We ran HSE06 hybrid DFT on interstitial F in B-Ta2O5 [C2/c] (remark: a lower state may be missing; the guest may have taken a host atom's site; a charge may not be stable; the host's gap is unsure; this method missed its lab check) and found that its transition level ε(2+/3+) measured from the VBM is 1.39 eV, its transition level ε(2+/3+) measured down from the CBM is 3.37 eV, its transition level ε(1+/2+) measured from the VBM is 1.55 eV and its transition level ε(1+/2+) measured down from the CBM is 3.21 eV.
We ran r2SCAN meta-GGA on the Cl_i defect in RuAl [Pm-3m] and found that its relaxation volume in a 216-site supercell is 21.5 Å^3, its minimum interatomic distance between the defect atom and Al is 2.12 angstrom and its Q_Bader(Cl), defect atom is -1.07 e.
We ran r2SCAN+rVV10 on the reaction SiCl2(g) → SiCl2* (addition to dangling bonds; the Si atom bridges the two sites) at the two atoms of one dimer (bare Si and bare Si) on Si(001)-(2×1):Cl surface, apart from the reacting sites (in-plane supercell area 2.36 nm²) (remark: not checked against measurements) and found that its ΔE_rxn from the separated reactants to the product is -2.63 eV.
When a Ga atom (bonded to 3 C, and to N of the surface) of intact adsorbed GaEt3 on β-Si3N4(0001) with 6.0 NH2 and 6.0 NH per nm² (coverage 0.67 per nm²) is calculated with r2SCAN on r2SCAN+rVV10 geometries, the Q_Bader of Ga (ground state) is 1.29 e, the Bader charge of Ga with the core hole (hole charge included) is 1.54 e and the adsorbate's uptake of Bader electrons in response to core ionisation (overstates the charge transfer) is 0.15.
We ran detailed balance with unit sticking on r2SCAN+rVV10//rev-vdW-DF2 on C2H6/t-WSi2(112) (Si-terminated) (remark: the same calculation in rev-vdW-DF2 missed its lab check on binding energies) and found that its log10 k_des(200 °C) in s⁻¹ is 11.7, its log10 k_des(300 °C) in s⁻¹ is 12.0 and its log10 k_des(400 °C) in s⁻¹ is 12.1.
We ran PBEsol (partly with r2SCAN force constants) + T-matrix and Boltzmann transport on the B_As defect in cubic GaAs ([defect] = 1×10²⁰ cm⁻³, q = -2, ignoring scattering from mobile carriers) (remark: the same calculation in r2SCAN missed its lab check on dopants that give free carriers; the defect's scattering is probably a little low) and found that its lattice thermal conductivity at room temperature with a boundary scattering length of 20 nm is 5.03 W/(m K), its lattice thermal conductivity at room temperature with a boundary scattering length of 100 nm is 10.3 W/(m K) and its lattice thermal conductivity at room temperature with a boundary scattering length of 1000 nm is 19.2 W/(m K).
When the gas-phase dissociative ionization e⁻ + SiCl2(OMe) → SiCl2 + OCH3⁺ (rearranged) + 2 e⁻ is calculated with ωB97M-V//ωB97X-D3(BJ) (remark: not checked against measurements), the 0 K thermochemical threshold energy is 10.02 eV.
When the aqueous cleavage of the Ge-N bond of Ge(OH)3-NHGeH3 (a cluster model of germanium oxynitride) by HF with H3O⁺ (1 M pre-complexed etchant, +3 explicit H2O, associative route) is calculated with r2SCAN-D4/SMD//B3LYP-D4 (remark: this method missed its lab check), the free energy of the pre-reaction complex with respect to the isolated reactants at 25 °C is -23.4 kJ mol⁻¹, the first transition-state free energy with respect to infinitely separated reactants (germanium–fluorine bond formation and hydrogen transfer, 25 °C) is -19.1 kJ mol⁻¹, the ΔG(separated reactants → intermediate adduct) at 25 °C is -56.1 kJ mol⁻¹, the ΔG_TS2 relative to the free reactants (Ge-N breaking, T = 25 °C) is 1.2 kJ mol⁻¹ and the free energy of the product complex with respect to the isolated reactants at 25 °C is -65.1 kJ mol⁻¹.